Computed values

With r2SCAN ΔSCF on r2SCAN+rVV10 geometries, we obtain for a surface Ti atom (bonded to 6 O; 1.4 Å below the adsorbate-free surface's top heavy atom) beside the adsorbed product of the step O-Ti(OEt)3* + H2O → O-Ti(OH)(OEt)2* + EtOH (earlier: Ti(OEt)4 monomer binds at O-H and loses OEt as EtOH) on hydroxylated (001) surface of anatase TiO2 with 4.7 terminal OH groups per nm² (coverage = 0.78/nm2) (remark: its lab check passed, but had no case like this; the real surface's full reconstruction is left out; the product may have lower forms; less sure for a transition metal in a compound) a Ti 2p3/2 CLS relative to the substrate component of -0.40 eV, a ΔBE_initial(Ti 2p3/2) vs. substrate peak of -0.62 eV and a ΔBE_final(Ti 2p3/2) vs. substrate peak of 0.22 eV.